Computed values

| Compound | Method | Remark | Result |
|---|---|---|---|
| Fm-3m LiBr(100) on P31c Si3N4(10-10) | r2SCAN+rVV10 | - | ideal work of separation (W$_{sep}$) 1.11 J/m^2; minimum interfacial distance 1.90 angstrom; potential step due to the interface dipole -0.219 eV |
| Au (100) (Fm$\bar{3}$m) on top of Mg$_3$P$_2$ (110) (Ia$\bar{3}$), lattice match 2 | r2SCAN+rVV10 | this method failed a lab check: work of separation | ideal work of separation (W$_{sep}$) 1.64 J/m^2 |
| HfN (100) (Fm$\bar{3}$m) on top of Au (100) (Fm$\bar{3}$m) | r2SCAN+rVV10 | - | ideal work of separation (W$_{sep}$) 2.51 J/m^2; minimum interfacial distance 2.74 angstrom; V$_{CPD}$ -2.99 eV |
| Pm-3m YPt3(110) on Imma BaPbO3(001) | r2SCAN+rVV10 | this method failed a lab check: work of separation | ideal work of separation (W$_{sep}$) 3.03 J/m^2 |
| R-3m LiCoO2(10-14) on I-4 Cu2ZnSnS4(100) | r2SCAN+rVV10 | - | ideal work of separation (W$_{sep}$) 0.435 J/m^2; minimum interfacial distance 2.22 angstrom; potential step due to the interface dipole -0.469 eV |
| GeO$_2$ (110) (rutile type)/Fe (110) interface | r2SCAN+rVV10 | this method failed a lab check: a work of adhesion's change between two substrates | separation work 1.96 J/m^2; work of adhesion (limited to the metal's work of cohesion) 1.96 J/m^2; contact angle θ 108 ° |
| rock salt-structured TiN (001)/W (110) interface | r2SCAN+rVV10 | - | separation work 3.24 J/m^2; work of adhesion (limited to the metal's work of cohesion) 3.24 J/m^2; contact angle θ 99.9 °; vertical distance across the interface 2.12 angstrom |
| SrCN$_2$ (01$\bar{1}$2) (R$\bar{3}$m) on top of CuInS$_2$ (101) (I$\bar{4}$2d), lattice match 3 | r2SCAN+rVV10 | - | ideal work of separation (W$_{sep}$) 0.596 J/m^2; minimum interfacial distance 2.19 angstrom; potential step due to the interface dipole -1.08 eV |